Computed values

At the PET-OMAD-S (machine-learned potential) level, gamma-CuI (under 0.5 GPa pressure) shows a longitudinal speed of sound in a polycrystal of 3.434 km/s, a transverse speed of sound in a polycrystal of 1.575 km/s and an elastic Debye temperature of 178.0 K. In experiments on CuI (zincblende, F-43m) at ambient pressure, the longitudinal speed of sound is 2.797 km/s (single crystal, 300 K, Hill average of single-crystal constants, ultrasonic pulse) and the Debye temperature is 181 K.

At the DFT-PBEsol level, Mg2AgZn2Hg [C2/m, #12] (+1.5% equibiaxial strain in (001)) shows a density of states within about 0.2 eV of the Fermi level of 0.274 states/eV per atom and a mean in-plane stress, positive in tension of 2.214 GPa.

According to r²SCAN+D3(BJ), MgCdHf2O6 [Amm2, #38] has a formation energy of -3.00 eV/atom.

At the DFT-HSE06 level, Rb3Cr3Se5S [Cm, #8] shows a formation energy of -1.07 eV/atom.

According to DFT-r2SCAN, InAl4Sb5 [Cm] has a hole mass (harmonic mean over directions) of 0.205 m_e.

At the DFT-HSE06 level, Ba2MgIn3 [Cm, #8] (under 0.5 GPa pressure) shows a volume of 32.6 Å³/atom.

According to DFT-r2SCAN, Cd4SSeTe2 [R3m, #160] has a mean electron effective mass of 0.10 m_e.

According to DFT-r2SCAN, CdGaAsS [R3m, #160] has a formation energy of -0.62 eV/atom.

At the DFT-HSE06 level, SrLaPt2P2 [P-3m1] shows a density of states within about 0.2 eV of the Fermi level of 0.159 states/eV per atom.

At the DD-PBE0 level, zinc-blende GaN [F-43m, #216] shows a computed band gap of 3.01 eV. As measured, it has a band gap of 3.23 eV (zincblende, 298 K).

At the M06-SX level, Zn2SnSeS3 [Cm, #8] shows a volume of 23.1 Å³/atom.

According to DFT-PBEsol, RuAu5 [Cmmm, #65] has a formation energy of 0.27 eV/atom.

According to MS-B86bl, Ba3S2Se [P-3m1, #164] has a mean electron effective mass of 0.46 m_e.

According to DFT-r2SCAN, RaSrS2 [R-3m] has a mean electronic relative permittivity of 4.321, a long-wavelength refractive index (mean over directions) of 2.079 and a birefringence (extraordinary less ordinary index) of 0.011.

According to PET-MAD-S 1.6 (machine-learned potential), BaCaIr2N2 [P-4m2, #115] has a shear modulus (Hill average) of 44.22 GPa, a Young's modulus (Hill average) of 117.5 GPa, an elastic constant C11 of 371.6 GPa, an elastic constant C12 of 47.09 GPa, an elastic constant C13 of 61.88 GPa and an elastic constant C33 of 106.1 GPa.

At the PBEsol+D3 level, Be2SnGeP4 [I-4, #82] shows a mean electron effective mass of 0.34 m_e.

At the PET-MAD-S 1.6 (machine-learned potential) level, WIn2PO8 [Cmmm, #65] shows a shear modulus (Hill average) of 104.0 GPa, a Young's modulus (Hill average) of 269.7 GPa, a Poisson's ratio (Hill average) of 0.296, a longitudinal speed of sound in a polycrystal of 7.029 km/s, a transverse speed of sound in a polycrystal of 3.781 km/s and an elastic Debye temperature of 567.1 K.

At the r²SCAN+rVV10 level, MoSnO2 [C2/m, #12] shows a volume of 14.4 Å³/atom.

At the DFT-r2SCAN level, LuGeS [P4/nmm, #129] shows a density of 7.868 g/cm³, a mean distance to the nearest neighbour of 2.679 Å, a lattice constant a of 3.698 Å, a lattice constant c of 8.629 Å and a mean distance from the Lu site to its 9 nearest neighbours of 2.918 Å.

According to PET-OMAD-S (machine-learned potential), Zr2Zn2GaGe [P-6m2, #187] has a formation energy of -0.52 eV/atom.

According to r²SCAN+D3(BJ), PtPO2F6 [Cmmm, #65] has a net magnetic moment of 0.10 μB/atom.

At the DFT (LDA) level, Cu2SnSiS4 [I-42m] (on the lattice of Cu2CoSiS4) shows a computed band gap of 0.00 eV.

According to PET-OMat-S (machine-learned potential), LaSc2InN4 [Pmmm, #47] has a volume of 13.8 Å³/atom.

According to DFT-HSE06, RbAlPH [P63mc, #186] (+3% equibiaxial strain in (0001)) has a computed band gap of 2.92 eV.